DFT results

crystal  system  theory  remark  0 K formation energy E$_f$ relative to bulk rutile (P42/mnm) and H$_2$O(g) [meV per cation]  relative energy of the corresponding bulk phase (bulk rutile, P42/mnm, taken as zero) [meV per cation]
freestanding (100)-oriented brookite (Pbca) TiO$_2$ film 6 cation layers thick  3 adsorbed H$_2$O per face per 28 Å² surface unit cell, indices based on a 9.2 × 5.4 × 5.1 Å unit cell  r2SCAN on r2SCAN+rVV10 geometries  not checked against measurements; these methods wrongly put other TiO2 phases below rutile  -189.8  -28.7